DFT results

| crystal | symmetry | method | result |
|---|---|---|---|
| monoclinic C$_{12}$H$_{13}$NO | No. 4 | r2SCAN+rVV10 | incompressibility 12 GPa |
| tetragonal F$_{6}$MgPa | No. 87 | r2SCAN meta-GGA | ab-plane effective electron mass 27 m_e; electron effective mass along the c axis 23 m_e |